Calculated properties

dimerized Si(100) slab (2×1 reconstruction, one terminal H per dimer atom), band of the N-C stretch of CH2 bonded to C and N (mixed with the N-C stretch of CH3 bonded to N; skeletal bend at Si bonded to N and three Si; one mode per cell) at the reacting site after the step Si-H* + Hf(NEtMe)4 → Si-NEtMe* + HfH(NEtMe)3, 1.2 nm² cell; DFT (PBEsol) (remark: the product may have lower forms); harmonic wavenumber 1181 cm⁻¹
α-cristobalite SiO2(101) with 4.9 single silanols per nm², band of the O-H stretch of OH bonded to Si (2 modes per cell) at the reacting site before the step O-H* + Hf(MeCp)2Me(OMe) → O-Hf(MeCp)2(OMe)* + CH4, 1.6 nm² cell; DFT (PBEsol) (remark: such values missed their lab check in r2SCAN+rVV10); intensity-weighted band center in the harmonic approximation 3588 cm⁻¹